First-principles data

At the r2SCAN+rVV10 shifted to the HSE06 gap level, ScLuO$_2$I$_2$ in C2/m shows a long-wavelength limit of the optical refractive index n$_∞$ of 2.10, an ε$_∞$ of 4.41, a refractive index at 589 nm of 2.16, a zero-frequency electronic birefringence Δn(0) of 0.075, a birefringence at 589 nm of 0.086 and a ν$_d$ of 24.
According to r2SCAN+U+rVV10 shifted to the HSE06 gap, Mn$_5$CuBr$_{12}$ in C2/m has a long-wavelength limit of the optical refractive index n$_∞$ of 2.03, an ε$_∞$ of 4.14, a refractive index at 589 nm of 2.08, a zero-frequency electronic birefringence Δn(0) of 0.144, a birefringence at 589 nm of 0.332 and an E$_{onset}$ (direct absorption, α = 1/μm) of 1.66 eV.